According to r²SCANh, Sc4Nb4(TeO4)(PO4)8(SO4)3 (P1) has a formation energy per atom of -2.51 eV per atom.
At the r2SCAN level, TlCu3Se2 (C2/m) shows a formation energy per atom of -0.24 eV per atom.
At the r²SCANh level, LiSr3Zr4(AsO4)8 (P1) shows a formation energy per atom of -2.27 eV per atom.
At the r²SCAN+U level, Mo2O2(PO4)(P2O7) (P21/c) shows a formation energy per atom of -2.22 eV per atom.
At the r2SCAN level, MgCo6P4 (P-6m2) shows a formation energy per atom of -0.54 eV per atom.
At the r2SCAN level, Y2ScRu (Pnma) shows a formation energy per atom of -0.32 eV per atom.
At the r2SCAN level, La6Rh3Pt (P21/m) shows a formation energy per atom of -0.77 eV per atom.
According to r²SCAN+rVV10, Zr2SeS2 (Fddd) has a formation energy per atom of -1.78 eV per atom.
At the r²SCAN+rVV10 level, Hg3In2Te6 (C2) shows a formation energy per atom of -0.30 eV per atom.
According to r²SCAN+rVV10, MgAl2SiN4 (I-42m) has a formation energy per atom of -1.51 eV per atom.
According to r2SCAN, Sc8C2N3 (C2/m) has a formation energy per atom of -1.26 eV per atom.
According to r2SCAN, Rb2Pd3Se4 (Fddd) has a formation energy per atom of -0.83 eV per atom.
According to r²SCAN+rVV10, LiHg2AlTe4 (Pmn21) has a formation energy per atom of -0.49 eV per atom.
According to r2SCAN, SrCaMgP2 (Cmc21) has a formation energy per atom of -1.27 eV per atom.
At the r²SCAN+rVV10 level, InAlN2 (Pna21) shows a formation energy per atom of -0.90 eV per atom.
According to r2SCAN, Ca2BiScO6 (P21/c) has a formation energy per atom of -2.68 eV per atom.
At the r2SCAN level, Ta11MoSi24 (C2) shows a formation energy per atom of -0.45 eV per atom.
According to r²SCAN+rVV10, Cd2FeI6 (P-31m) has a formation energy per atom of -0.57 eV per atom.
According to r2SCAN, Ho2NiAs2 (P63/mmc) has a formation energy per atom of -1.42 eV per atom.
At the r²SCANh level, BiIn7Si8O28 (C2) shows a formation energy per atom of -2.50 eV per atom.
At the r2SCAN level, W4Ni2C (Fd-3m) shows a formation energy per atom of -0.07 eV per atom.
At the r2SCAN level, LaFeIrSi2 (I-4m2) shows a formation energy per atom of -0.80 eV per atom.
At the rev-vdW-DF2 level, (NS2)7(NTeS)(AsF6)8 (Cm) shows a formation energy per atom of -1.45 eV per atom.
At the r2SCAN level, PbAu3O6 (R-3) shows a formation energy per atom of -0.27 eV per atom.
According to r2SCAN, CdZnSe2 (I-42d) has a formation energy per atom of -0.80 eV per atom.
At the PBE0 level, Ba8Sr23ScO32 (P4/mmm) shows a formation energy per atom of -2.69 eV per atom.
According to r2SCAN, CaO has a formation energy per atom of -3.23 eV per atom. Experiment gives CaO (Fm-3m) a formation enthalpy of -635.1 kJ/mol (cubic, 298 K).
According to r²SCAN+rVV10, Ir3AsSe7 (R3) has a formation energy per atom of -0.46 eV per atom.
At the r2SCAN level, Er4CuS3 (Cmmm) shows a formation energy per atom of -1.74 eV per atom.
According to r²SCAN+rVV10, K2Pb2O3 (I213) has a formation energy per atom of -1.45 eV per atom.
At the r2SCAN level, RbWOBr4 (C2/m) shows a formation energy per atom of -1.36 eV per atom.
According to r²SCAN+rVV10, Mg2GeO4 (Imma) has a formation energy per atom of -2.62 eV per atom.